First-principles data

r²SCAN with semicore states predicts that an O atom (bonded to 5 In at 2.19 to 2.46 Å) in amorphous mixed oxide of indium, gallium and zinc in the atomic proportions 4:1:1 (quenched structure 6, no defects) (remark: such values missed their lab check; a learned potential made the glass) has an electric quadrupole coupling constant C_Q of the O-17 nucleus of 1.23 MHz.
TASK gives a Si dangling bond (backed by two C and one N) with an added S near the nitrided SiO₂/4H-SiC(112̄0) interface (0.7 Å on the 4H-SiC side of interface 2) (remark: one site in one model; a lower structure may be missing; the same calculation in HSE06 missed its lab check) a (0/-1) charge transition level above the VBM of 4H-SiC of 0.89 eV.
ωB97X-D3(BJ) predicts that the gas-phase protolysis RhF6 + CH3OH → Rh(CH3O)F5 + HF (remark: a structure keeps a stray imaginary mode) has an activation entropy relative to infinitely separated reactants at 298 K and 1 bar, quartet path of -111.9 J/(mol K) and a change in zero-point energy from the separated reactants to the quartet-path transition state of -9.5 kJ/mol.
ωB97X-D3(BJ) predicts that the reactant complex of the gas-phase protolysis WO(NH2)2Cl2 + NH3 → WO(NH2)3Cl + HCl (singlet) has an entropy difference ΔS vs. free reactants (298 K, 1 bar) of -139.4 J/(mol K) and a Hirshfeld group charge Q of the atoms originating from the first reactant of -0.26 e.